First-principles data

La3AlO6 (Cmc21) was studied in HSE06, where its calculated band-gap energy equals 5.80 eV.